Calculated properties

A (010)-oriented surface of magnesium yttrium fluoride MgY₂F₈ [#12] (10.5 Å film) was studied in r2SCAN+D3(BJ)+SOC, where its electron affinity equals 1.67 eV.
A neutral vacancy on the Al sublattice (V_Al) in titanium tantalum aluminum carbide TiTa₅Al₂C₄ [#164] (48-atom cell, from the pure elements) was studied in GGA-PBEsol (remark: doubtful), where its formation energy equals 3.53 eV.
Within GGA-PBEsol, an intermetallic BaSrIn(110) slab [#216] (8.6 Å film) is found to have a work function of 2.79 eV.
ordered Si₀.₅Ge₀.₃₁₂₅Sn₀.₁₈₇₅ [#1] was studied in r²SCAN, where its lattice constant a equals 4.029 Å, its lattice constant b equals 9.011 Å and its lattice constant c equals 10.74 Å.
Within GGA-PBEsol, an intermetallic HfPd₃(0001) slab [#166] (4.6 Å film) is found to have a density of states within about 0.2 eV of the Fermi level of 0.576 states/eV per atom.
A (100)-oriented surface of NaNiO₂ (sodium nickel oxide) [#59] (4.2 Å film) was studied in r²SCAN, where its net magnetic moment equals 0.58 μB/atom.
Within PET-OMat-S (machine-learned potential), an intermetallic Ca₂Bi₃(010) slab [#12] (9.0 Å film) (remark: doubtful) is found to have a surface energy of 0.62 J/m2.
Within HISS, a (100)-oriented surface of yttrium ruthenium silicide YRuSi [#129] (14.6 Å film) is found to have a density of states within about 0.2 eV of the Fermi level of 0.505 states/eV per atom.
Within GGA-PBEsol, a Zn atom occupying a Sn lattice site (Zn_Sn) (site 3 of 3) in intermetallic ScFe₆Sn₆ [#191] (1 in 18) is found to have a substitution energy of 0.62 eV.
Within GGA-PBEsol, a Ni atom occupying a Pt lattice site (Ni_Pt) in chromium platinum palladium phosphide CrPt₄PdP [#123] (1 in 16) is found to have a density of states within about 0.4 eV of the Fermi level of 0.709 states/eV per atom, a spin polarisation near the Fermi level of 72.63 %, a net spin moment of the cell of 12.77 μB and a largest spin moment on one atom of 3.021 μB.
A C atom occupying a N lattice site (C_N) (site 1 of 4) in hafnium zirconium nitride HfZr₆N₇ [#139] (7.14% C) was studied in r²SCAN, where its lattice constant a equals 3.242 Å, its lattice constant c equals 32.13 Å, its mean distance from the doped site to its 6 nearest neighbours equals 2.284 Å and its change in volume per atom equals 0.593 %.
Within r²SCAN, the (100) surface of V7Si [I4/mmm] (4.2 Å film) is found to have a surface energy of 2.54 J/m2.
A thin (11-20)-oriented layer of intermetallic SrRh₂Zn (about 11 Å thick (on the ordered crystal's own axes), with Co for the outermost Rh) was studied in LDA, where its work function equals 3.10 eV.
Si substituting for As (site 1 of 2) in Ca8As5P [I-4] (1 in 10) was studied in r2SCAN+SOC, where its density of states within about 0.4 eV of the Fermi level equals 0.480 states/eV per atom.
Within GGA-PBEsol, an intermetallic IrCo₄Ni₃(11-20) slab [#156] (3.8 Å film) is found to have a work function of 4.63 eV.
Within MS2, CaSnSeS [#119] (remark: doubtful: it includes the strain energy of another functional's geometry) is found to have a formation energy of -1.32 eV/atom.
Within MS-PBEl, a neutral Zr vacancy in Zr2PdNiCu2Ga2 [P-4m2] (32-atom cell, from the pure elements) (remark: doubtful: it includes the strain energy of another functional's geometry) is found to have a formation energy of 0.83 eV.
The (10-10) surface of BaPd2Ga [R-3m] (7.6 Å film) was studied in r²SCAN (remark: doubtful), where its density of states within about 0.2 eV of the Fermi level equals 0.629 states/eV per atom.
ordered Cs₀.₅Rb₀.₅HBr₂ [#97] was studied in GGA-PBEsol, where its mean electronic relative permittivity equals 2.880, its long-wavelength refractive index (mean over directions) equals 1.697 and its birefringence (extraordinary less ordinary index) equals -0.166.
Within PET-OMat-S (machine-learned potential), Sn substituting for Cu in stannite Cu2CdGeSe4 [I-42m] (1 in 8) is found to have a substitution energy of 1.12 eV.
A (10-10)-oriented surface of cobalt palladium antimonide CoPdSb₂ [#164] (10.3 Å film) was studied in HSE, where its computed band gap equals 0.00 eV.
Within r²SCAN, a neutral vacancy on the As sublattice (V_As) (site 2 of 2) in strontium gallium arsenide Sr₃Ga₂As₄ [#15] (36-atom cell) is found to have a largest shift of a host atom of 0.347 Å.
A (11-20) film of AuBi2As (about 10 Å thick (on the ordered crystal's own axes)) was studied in v2-sregTM (remark: doubtful), where its density of states within about 0.2 eV of the Fermi level equals 0.420 states/eV per atom.
Within r²SCAN, the (110) surface of Y2RuNi [P4/mmm] (9.5 Å film) is found to have a computed band gap of 0.00 eV.
Within PET-OMat-S (machine-learned potential), a neutral vacancy on the Ti sublattice (V_Ti) in intermetallic Sc₄TiAl₃ [#123] (32-atom cell, from the pure elements) is found to have a formation energy of 0.16 eV.
ordered Ba₁.₅Sr₀.₅Sb₂O₇ [#38] was studied in GGA-PBEsol (remark: doubtful: the cell and its end members may not have kept one structure), where its energy of mixing from Sr2Sb2O7 and Ba2Sb2O7 in the Cmcm structure equals 2.194 meV/atom.
An Al atom occupying a Ga lattice site (Al_Ga) (site 1 of 3) in intermetallic Y₂Cu₃InGa₄ [#21] (1 in 12) was studied in HSE, where its substitution energy equals -0.03 eV.
Neutral N at an interstitial site (Nᵢ) in magnesium ruthenium arsenide MgRuAs [#62] (24-atom cell) was studied in r²SCAN, where its density of states within about 0.4 eV of the Fermi level equals 0.392 states/eV per atom.
Within LDA, a neutral vacancy on the S sublattice (V_S) (next to 2 Sn and 1 Zr) in zirconium tin sulfide ZrSnS₄ [#12] (36-atom cell, from the pure elements) (remark: doubtful: it includes the strain energy of another functional's geometry) is found to have a formation energy of 2.16 eV.
Within WC, Ba₂H₂BrCl₃ [#6] (remark: doubtful: it includes the strain energy of another functional's geometry) is found to have a formation energy of -1.91 eV/atom.
Within GGA-PBEsol, the (100) surface of GaAl4As5 [I-4m2] (4.0 Å film) is found to have a computed smallest direct gap of 1.886 eV.
an intermetallic InSn₃Bi(001) slab [#11] (8.7 Å film) was studied in r²SCAN, where its computed band gap equals 0.00 eV.